First-principles data

RPBE ΔSCF on r²SCAN+rVV10 geometries predicts that a surface W atom (bonded to H and 10 W; level with the adsorbate-free surface's top heavy atom; one of 2 alike) beside intact adsorbed HfCp(NMe2)3 on bare W(110) surface (θ = 0.88 nm⁻²) (remark: its lab check passed, but had no case like this) has a W 4f7/2 core-electron binding energy (CEBE) from E_F on a scale anchored to one measured line of 31.11 eV and a W 4f7/2 binding energy shift relative to the substrate peak of -0.29 eV.